DFT results

crystal  theory  closest Au separation at the diffusion saddle point (lowest-barrier hop) [Å]  adatom height at the transition state of the easiest hop, relative to the clean surface's outermost atom [Å]  q_Bader at the saddle point of the easiest hop [e]  magnitude of the adatom's Hirshfeld spin moment at the transition state of the lowest-barrier hop [Bohr magnetons]
single Mn atom adsorbed on Au(100)  r2SCAN+rVV10  2.52  1.94  0.79  5.06